First-principles data

We ran rMS-RPBEl on TaMnIr₂ in I4̄m2, no. 119 (remark: not the ground state) and found that its ΔE_f is -0.45 eV atom⁻¹.